Simulation summary

Task: estimate the hybrid DFT (HSE06) result for orthorhombic NiMnCo2B2 in Fmm2, No. 42.
Answer: D(E) averaged from about 0.4 eV below to about 0.4 eV above EF 0.148 states/eV per atom, spin polarization near EF 49.90 %, highest spin moment of any atom 3.631 μB and CoNiB–CoMnB mixing energy (Fmmm endmembers as reference) -142.7 meV per atom

Task: estimate the hybrid DFT (HSE06) result for L12 Rh3Ta (remark: without LO-TO splitting).
Answer: top zone-centre optical mode 243 cm-1

Task: estimate the DFT-PBEsol result for tetragonal TcNaRb2O4 in I-4, No. 82 (remark: doubtful).
Answer: reciprocal of the direction-averaged inverse hole effective mass 8.211 m0

Q: What does DFT (r2SCAN) give for trigonal SnIn2STe2 in P3m1, No. 156?
A: The minimum optical phonon frequency ω_min at the Γ point (imaginary modes negative) is 40.61 cm-1.

Task: estimate the DFT-PBEsol result for Ti3Pt2CoAl3 in P-62m.
Answer: minimum optical phonon frequency ω_min at the Γ point (imaginary modes negative) 98.47 cm-1

Task: estimate the PET-MAD-S 1.6 (machine-learned potential) result for rhombohedral Pb4Mg3S7 in R-3m, No. 166 (uniaxial strain ε = +1.5% along [0001]).
Answer: total energy per atom referenced to zero strain 1.395 meV per atom and uniaxial stress (tension positive) 1.341 GPa

Q: What does HSE06+BSE give for Ruddlesden-Popper PbBa2O4 in I4/mmm, No. 139?
A: The lowest direct exciton binding energy is 0.429 eV.

Task: estimate the r2SCAN+D3(BJ) result for monoclinic La4S2TeSeH4 in C2/m, No. 12.
Answer: CBM effective mass 0.42 m0

Task: estimate the DFT-PBEsol result for tetragonal Cu2BaP4 in I4/mmm, No. 139.
Answer: D(E) averaged from about 0.2 eV below to about 0.2 eV above EF 0.339 states/eV per atom, polycrystalline shear modulus in the Voigt-Reuss-Hill approximation 28.75 GPa, modulus of elasticity (Hill average) 77.86 GPa, C11 145.8 GPa, C12 58.95 GPa and C13 67.79 GPa

Q: What does DFT (LDA) give for cubic Al3Ge in Pm-3m, No. 221?
A: The E_f is 0.10 eV atom⁻¹.

Q: What does DFT (r2SCAN) give for rhombohedral NiCo2Ge2 in R3m, No. 160 (under 12 GPa pressure)?
A: The minimum optical phonon frequency ω_min at the Γ point (imaginary modes negative) is 152.2 cm-1.

Q: What does M08-SO give for triclinic In3AlN2PAs in P1, No. 1 (uniaxial strain ε = -3% along [001])?
A: The theoretical minimum direct band gap is 3.005 eV.

Q: What does EAM (force field) give for Pt4AgTiCu4 in Pmmm (remark: doubtful: it relaxed to a cell whose proportions differ from the given one's by over 8%)?
A: The bulk modulus is 164 GPa.

Q: What does r2SCAN+rVV10 give for trigonal PtTiS2Te2 in P3m1, No. 156?
A: The bulk modulus is 35 GPa.

Q: What does HSEsol give for trigonal SnAuSb in P3m1, No. 156?
A: The theoretical VBM–CBM gap is 0.00 eV.

Task: estimate the rev-vdW-DF2 result for tetragonal Zr2HfGeO8 in P-42m, No. 111 (remark: doubtful: it includes the strain energy of another functional's geometry).
Answer: E_f -3.25 eV atom⁻¹